DFT-PBEsol gives interstitial O at the coincidence interface of Pnma NiSi(010) with Ta-terminated WC-type TaN(0001) (one solute atom per 1.42 nm², matched at 5:19 surface cells, rotated by 7.4°, TaN strained by 3.5% and -3%) (remark: not checked against measurements; an idealized interface, with no sites tried inside the TaN) a segregation energy from its most stable form, which pushes one Ni off its site into an interstice, in bulk NiSi (negative if bound) (most stable site) of -3.05 eV. LDA on r2SCAN+rVV10 geometries predicts that a wurtzite-phase Zn0.67Mg0.33O (0001) layer between two grounded Hf-terminated HfN (111) contacts (8 cation monolayers, zigzag-chain minority-cation order, rs-HfN epitaxially strained to the film, single-domain state) (remark: not checked against measurements; an interface reacted; carriers spilled into the film in r2SCAN+rVV10, so barriers and fields reflect a pinned band edge, not the interface) has an out-of-plane electric field in the film (negative if it opposes the polarization) of -4.0 MV/cm.